Computed values

Sc3NiZn2 (space group Cmmm), (010) slab, 20.6 Å film by MS-PBEl (remark: doubtful: it includes the strain energy of another functional's geometry) → E_surf 1.42 J m⁻²
CdSiN2 (space group I-42d), (110) slab, 16.9 Å film by PET-OMAD-S (machine-learned potential) → E_surf 1.90 J m⁻²
BaPt2Sb2 (space group C2/m), (110) slab, 19.1 Å film by PBEsol → E_surf 0.69 J m⁻²
Ca2LaY (space group P4mm), (110) slab, 5.3 Å film by PET-OMat-S (machine-learned potential) → E_surf 0.55 J m⁻²
CdGaSbTe (space group R3m), (11-20) slab, 8.8 Å film by WC (remark: doubtful: it includes the strain energy of another functional's geometry) → E_surf 0.37 J m⁻²
ordered PdGe0.5Si0.5 (space group P21), (100) slab, 14.8 Å film by r2SCAN+rVV10 (remark: doubtful: it includes the strain energy of another functional's geometry) → E_surf 0.92 J m⁻²
FeCo3Ni2 (space group P3m1), (11-20) slab, 6.1 Å film by r2SCAN → E_surf 2.47 J m⁻²
ordered LiTe0.5S1.5 (space group P21/c), (010) slab, 17.0 Å film by HSE06 (remark: doubtful: it includes the strain energy of another functional's geometry) → E_surf 0.33 J m⁻²
BaIrSbO6 (space group P312), (11-20) surface, 8.0 Å film by PBEsol+SOC (remark: doubtful: it includes the strain energy of another functional's geometry) → E_surf 0.93 J m⁻²
LaCoGeN (space group P4/nmm), (100) surface, 3.8 Å film by MACE-MPA-0 (machine-learned potential) → E_surf 1.13 J m⁻²
Y2ScTe2 (space group P4/mbm), (100) slab, 12.0 Å film by HSE06 (remark: doubtful: it includes the strain energy of another functional's geometry) → E_surf 0.81 J m⁻²
Al4Si (space group I4/m), (001) slab, 14.1 Å film by r2SCAN → E_surf 0.94 J m⁻²